DFT results

Rb8Br4Cl3 (C2/m, monoclinic) | r²SCAN+rVV10 | nearest neighbours (Rb–Cl) 3.31 Å | nearest neighbours (Rb–Br) 3.37 Å